DFT results

- orthorhombic Co1 Cu5 Sn2 in Pmm2, no. 25: DFT-PBE volume per atom 14.2 Å^3/atom
- cubic Be1 Co2 Ge1 in Fm-3m, no. 225: DFT-PBE DOS within ~0.2 eV of E$_F$ 0.498 states/eV per atom, mean Fermi velocity ⟨v$_F$⟩ 2.871 10⁵ m/s
- orthorhombic Al1 Co2 Pt1 in Pmmm, no. 47: DFT-PBE DOS within ~0.2 eV of E$_F$ 1.139 states/eV per atom, mean Fermi velocity ⟨v$_F$⟩ 2.387 10⁵ m/s, spin polarization near E$_F$ -63.03 %, largest atomic spin magnetic moment 1.175 Bohr magnetons
- InAlSb2 in R3m: DFT-r2SCAN heat of formation -0.24 eV/atom
- trigonal C1 N1 Nb2 in P-3m1, no. 164, biaxially strained by +2% in the (0001) plane, cell otherwise fixed: PET-OMat-S (machine-learned potential) lowest optical-branch frequency at the BZ center (negative for an imaginary mode) 149.3 1/cm
- trigonal Ga1 N2 Y1 in P3m1, no. 156, at the lattice parameters of InGaN$_2$: DFT-PBE hole effective mass (harmonic mean over directions) 1.522 m0
- O1 Pb1, 2D sheet: DFT-PBEsol (remark: doubtful: it includes the strain energy of another functional's geometry) heat of formation -1.08 eV/atom
- Ge1 Sc2 Se1 Te3, 2D sheet: HSEsol (remark: doubtful) ionization potential 4.86 eV
- trigonal Cr5 S8 in P-3m1, no. 164, under 2 GPa: DFT (LDA) DOS within ~0.4 eV of E$_F$ 0.481 states/eV per atom, spin polarization near E$_F$ 65.66 %, largest atomic spin magnetic moment 2.964 Bohr magnetons
- hexagonal MnCoGe, +2.4% (0001) biaxial strain: SevenNet-l3i5 (machine-learned potential) volume per atom 12.7 Å^3/atom
- rhombohedral Al1 Ga3 O6 in R3, no. 146, at the lattice parameters of Sc$_3$AlO$_6$: DFT (LDA) hole effective mass (harmonic mean over directions) 1.601 m0
- InGa2P3 in Imm2: DFT (LDA) volume per atom 21.5 Å^3/atom